First-principles data

At the r²SCAN+rVV10//rev-vdW-DF2 level, the reaction Mo(N(CH3)2)4* → Mo(CH3NCH2)(N(CH3)2)3* + H* on Mo(110) (remark: this method puts whole depositions too far uphill) shows a reaction energy (each species adsorbed separately) of -1.30 eV.